First-principles data

According to optB88-vdW, InSn [P4/mmm] has a calculated Eg of 0.0 eV. In experiments on InSn (phase not stated), the band gap is 0 eV (a metal, no gap).
According to PET-OMat-S (machine-learned potential), tetragonal PtNiCu₂ [No. 119] has a θD from the mean sound velocity of 320.0 K.
At the DFT-LDA level, orthorhombic CdSn₃TeSSe₂ [No. 38] (lattice fixed to that of CdZn₃TeSSe₂) shows an electronic density of states near the Fermi level (within about 0.2 eV) of 0.317 states/eV per atom.
According to mBEEF, tetragonal Ga₂SbS₄ [No. 87] (under biaxial strain of +2.4% in the (001) plane, other dimensions fixed) (remark: doubtful: a missing or small moment may come from starting with too little spin, or none) has an electronic density of states near the Fermi level (within about 0.2 eV) of 0.702 states/eV per atom.
According to PET-OMat-S (machine-learned potential), tetragonal InGa₂P₃ [No. 119] (+1.2% (001) biaxial strain) has a lowest q = 0 optical phonon frequency ν_opt (minus sign if imaginary) of 73.84 1/cm, an orientation-averaged phonon thermal conductivity at room temperature of 42.58 W m-1 K-1, a 300 K lattice thermal conductivity (LTC) transverse to the c axis of 48.51 W m-1 K-1 and an orientation-averaged phonon thermal conductivity at room temperature for isotopically pure material of 44.20 W m-1 K-1.
At the GGA-PBEsol level, Rb3Cr3TeS5 [Cm] shows a compression modulus of 53 GPa.
According to BEEF-vdW, tetragonal CoIrAg [No. 107] has an electronic density of states near the Fermi level (within about 0.2 eV) of 1.122 states/eV per atom, an avg. Fermi velocity vF of 3.005 10⁵ m/s, a spin polarization P close to the Fermi level of -21.44 % and a maximum local spin moment of 1.735 Bohr magnetons.
At the r²SCAN level, Ge3C [R3m] (-1.5% uniaxial strain along [11-20]) shows an average Poisson strain of 0.336 %.
According to GGA-PBEsol, tetragonal Ti₄C [No. 141] (remark: doubtful) has a room-temperature resistivity of 151 μΩ·cm.
According to GGA-PBEsol, NaSrP [R-3m] has an average volume per atom of 29 Å3/atom.
At the LAK level, Ga2Al3N5 [R3m] shows a harmonic mean of the directional hole effective masses of 0.629 m0.
According to HSE, monoclinic Sc₂AlN₃ [No. 12] has a formation energy from the elements of -1.8 eV per atom.